According to r²SCAN, Ag2BaO4 in I41/a, #88 has a ∂E_g/∂p of 11.8 meV/GPa, a calculated volume deformation potential of the band gap a_V of -1.06 eV, a calculated derivative of the smallest direct gap with respect to ln V of -1.76 eV and a modulus of hydrostatic compression of 90.1 GPa. According to r2SCAN+rVV10, Bi2InK2Na in Ibam, #72 has a ∂E_g/∂p of 109 meV/GPa, a calculated volume deformation potential of the band gap a_V of -2.03 eV, a calculated derivative of the smallest direct gap with respect to ln V of -2.03 eV and a modulus of hydrostatic compression of 18.7 GPa. According to r2SCAN+rVV10, C8H24Cl6N2Re in Fm-3m, #225 has a ∂E_g/∂p of -49.6 meV/GPa, a calculated volume deformation potential of the band gap a_V of 0.55 eV, a calculated derivative of the smallest direct gap with respect to ln V of 0.41 eV, a logarithmic volume derivative of the magnetic moment of 0.01 and a modulus of hydrostatic compression of 11.0 GPa. According to r2SCAN+rVV10, Cs2(C6HO4Cl2)2(C6H2O4Cl2)·6H2O in P-1, #2 has a ∂E_g/∂p of 46.0 meV/GPa, a calculated volume deformation potential of the band gap a_V of -0.93 eV, a calculated derivative of the smallest direct gap with respect to ln V of -0.93 eV and a modulus of hydrostatic compression of 20.3 GPa.